{"formula": "La2 Lu1 O4 Te2 Y1", "sg": "Amm2, No. 38", "xc": "HSE", "average distance between Lu and its 4 nearest neighbours [Å]": 2.215}